reaction RuO(tmm)* → Ru(tmm)* + O* on Ru(10-15), tmm: trimethylenemethane; harmonic transition-state theory on rev-vdW-DF2 (remark: this method missed its lab check on barriers); log10(k1/s⁻¹), forward step, T = 200 °C 4.9; log10(k1/s⁻¹), forward step, T = 300 °C 6.3; log10(k1/s⁻¹), forward step, T = 400 °C 7.3; log10 of the backward rate constant in site⁻¹ s⁻¹ at 300 °C and unit coverages 5.3